F8Sn2Zr (C2/m) by r2SCAN+rVV10 and r2SCAN => conduction-band Fröhlich electron–phonon coupling constant 5.94, hole polaron coupling constant (Froehlich alpha) 6.43, mean polar LO phonon energy 47 meV
K2BeO2 (P21/c) by DFT-r2SCAN => conduction-band Fröhlich electron–phonon coupling constant 3.27, stabilisation energy of the electron polaron 148 meV, m*_pol (electron) 0.96 m₀, mean polar LO phonon energy 43 meV
B2F8Ge (C2) by r2SCAN+rVV10 and r2SCAN => conduction-band Fröhlich electron–phonon coupling constant 8.63, hole polaron coupling constant (Froehlich alpha) 15.3, mean polar LO phonon energy 47 meV
MgNiO3 (R-3) by r2SCAN+U => conduction-band Fröhlich electron–phonon coupling constant 1.80, stabilisation energy of the electron polaron 127 meV, hole polaron coupling constant (Froehlich alpha) 1.68, hole polaron binding energy 118 meV, mean polar LO phonon energy 69 meV
γ-lithium tetrathiophosphate by DFT-r2SCAN => conduction-band Fröhlich electron–phonon coupling constant 1.79, stabilisation energy of the electron polaron 102 meV, m*_pol (electron) 1.6 m₀, hole polaron coupling constant (Froehlich alpha) 1.98, hole polaron binding energy 112 meV, polaron mass for holes 2.2 m₀
WS2 (P-6m2) by r2SCAN+rVV10 and r2SCAN => conduction-band Fröhlich electron–phonon coupling constant 0.002, stabilisation energy of the electron polaron 0.11 meV, m*_pol (electron) 0.58 m₀, hole polaron coupling constant (Froehlich alpha) 0.003, hole polaron binding energy 0.12 meV, polaron mass for holes 0.73 m₀
KPdPS4 (P42/mnm) by r2SCAN+rVV10 and r2SCAN => conduction-band Fröhlich electron–phonon coupling constant 1.55, stabilisation energy of the electron polaron 42 meV, m*_pol (electron) 1.0 m₀, mean polar LO phonon energy 27 meV
thallic fluoride (TlF3) (Pnma) by DFT-r2SCAN => conduction-band Fröhlich electron–phonon coupling constant 2.17, stabilisation energy of the electron polaron 92 meV, m*_pol (electron) 0.48 m₀, hole polaron coupling constant (Froehlich alpha) 11.2, mean polar LO phonon energy 41 meV